Computed values

CuGaOS in R3m | RPA@r2SCAN (remark: doubtful: it includes the strain energy of another functional's geometry) | ΔHf -0.90 eV per atom
ordered LiMg0.5Cd0.5As in P-4m2 | PBEsol | ΔHf -0.60 eV per atom
Ca8Ir in Fm-3m | r²SCAN | ΔHf -0.15 eV per atom
Al3TaTi2 in Cmmm | RPA@r2SCAN | ΔHf -0.36 eV per atom